First-principles data

Calculations on Sc2WN4 in P21/c with DFT-r2SCAN yield a magnetization M of 0.00 μ_B/atom.

With r²SCAN+U, we obtain for M-type hexaferrite CaFe12O19 a magnetization M of 0.62 μ_B/atom.

Calculations on AgVNO5 in P21/m with r²SCAN+U+rVV10 yield a magnetization M of 0.00 μ_B/atom.

Calculations on Sn2BiF in P4/nmm with r²SCAN+rVV10 yield a magnetization M of 0.00 μ_B/atom.

With DFT-r2SCAN, we obtain for BaAu in Fm-3m a magnetization M of 0.00 μ_B/atom.

With r²SCAN+rVV10, we obtain for Bi2CuInO6 in P1 a magnetization M of 0.00 μ_B/atom.

Calculations on Cr2Mo2Te5 in P-1 with r²SCAN+rVV10 (remark: the magnetic order is undecided) yield a magnetization M of 0.80 μ_B/atom.

Calculations on Sn5Ge4 in R-3m with DFT-r2SCAN yield a magnetization M of 0.00 μ_B/atom.

Calculations on WOI2 in Pmmn with r²SCAN+rVV10 yield a magnetization M of 0.00 μ_B/atom.

Calculations on ZnGa2As2 in P3m1 with r²SCAN+rVV10 yield a magnetization M of 0.00 μ_B/atom.

With DFT-r2SCAN, we obtain for Nb4Mn5Ge3 in C2/m a magnetization M of 0.00 μ_B/atom.

With r²SCAN+U, we obtain for Mn3Fe9O16 in Pm a magnetization M of 0.75 μ_B/atom.

With r²SCAN+rVV10, we obtain for AuSn2SiAs3 in P1 a magnetization M of 0.00 μ_B/atom.

With DFT-r2SCAN, we obtain for BaSr3Pt5 in Amm2 a magnetization M of 0.00 μ_B/atom.

Calculations on BaInGaO4 in I-4 with r²SCANh yield a magnetization M of 0.00 μ_B/atom.

With DFT-r2SCAN, we obtain for LaV2Ag in Pmma a magnetization M of 0.06 μ_B/atom.

With DFT-r2SCAN, we obtain for SrV2O4Se2 in P1 (remark: the magnetic order is undecided) a magnetization M of 0.21 μ_B/atom.

With r²SCAN+rVV10, we obtain for NaBi in P4/mmm a magnetization M of 0.00 μ_B/atom.

With DFT-r2SCAN, we obtain for Th3Ga2S2 in R-3m a magnetization M of 0.00 μ_B/atom.

Calculations on BiGaO2 in P21/c with r²SCAN+rVV10 yield a magnetization M of 0.00 μ_B/atom.

Calculations on NiIn2GeO6 in R3 with r²SCAN+U yield a magnetization M of 0.00 μ_B/atom.

With DFT-r2SCAN, we obtain for CuIn2WO4 in P-1 a magnetization M of 0.00 μ_B/atom.

Calculations on Pb2F3 in Pmmn with r²SCAN+rVV10 yield a magnetization M of 0.00 μ_B/atom.

With DFT-r2SCAN, we obtain for TeO3 in C2 a magnetization M of 0.00 μ_B/atom.